ordered Rb₀.₂₅Li₀.₇₅AlH (Pm, monoclinic), on the lattice of RbLi3Ga4H4 | HSE06 hybrid DFT | calculated band gap 0.2 eV